Calculated properties

* GaZnNi (space group #47): DFT-r2SCAN CIELAB lightness 70, CIELAB a* 12, CIE b* 6, chroma C* 13
* CoCa2O4 (space group #14): r²SCAN+U average QTAIM atomic volume of Ca 11.8 Å^3, average QTAIM atomic volume of Co 8.8 Å^3, average QTAIM atomic volume of O 14.7 Å^3
* La2Mn3Cu9P7 (space group P-6): DFT-r2SCAN lanthanum 5d occupation number per atom 2.3, lanthanum 4f occupation number per atom 0.3, centroid of the occupied La 4f PDOS (EF = 0) -2.36 eV, manganese 3d occupation number per atom 5.6, centroid of the occupied Mn 3d PDOS (EF = 0) -3.58 eV, copper 3d occupation number per atom 9.7
* InY4Te2Se (space group #10): r²SCAN+rVV10 average interband dielectric loss factor ε″ over the 800–2500 nm band 16